{"compound": "WS2", "space_group": "P63/mmc", "system": "+2% biaxial strain in the (0001) plane", "method": "PET-OMat-S+D3(BJ) (machine-learned potential)", "wavenumber of the lowest-lying optical phonon at the Brillouin zone centre (negative if imaginary) [cm^-1]": 22.88}